DFT results

WC run on USb2 (space group P4/nmm), +1.5% uniaxial strain along [100] finished: magnetization M = 0.00 μB/atom
rev-vdW-DF2 run on SnVMoS₆ (space group P3m1) finished: magnetization M = 0.12 μB/atom
PBEsol+SOC run on UPt₄B (space group P6/mmm) finished: magnetization M = 0.28 μB/atom
rMS-RPBEl run on HfNb₃Co₈Ru₄ (space group Pm3̄m) finished: magnetization M = 0.83 μB/atom
EV93 run on α-MnMoO4-type CrVO₄ (space group C2/m) finished: magnetization M = 0.50 μB/atom
BEEF-vdW run on L12 VPd₃ finished: magnetization M = 0.34 μB/atom
DFT (r2SCAN) run on YNiGe (space group P6₃/mmc), on the lattice of LaNiGe finished: magnetization M = 0.02 μB/atom
hybrid DFT (HSE06) run on LaCoNb₂O₇Br (space group P4/mmm), +1.5% biaxial strain in the (001) plane finished: magnetization M = 0.25 μB/atom
BEEF-vdW run on ZrNbMn2 (space group I41/amd), spins ferromagnetic finished: magnetization M = 0.08 μB/atom
r²SCAN+rVV10 run on Pb2MnTe4 (space group R-3m) finished: magnetization M = 0.51 μB/atom
HSE06+D3(BJ) run on C12H11Cl3CoN6 (space group P-1), at 2 GPa finished: magnetization M = 0.09 μB/atom
DFT (PBEsol) run on Co6PtGe4 (space group P3m1) finished: magnetization M = 0.32 μB/atom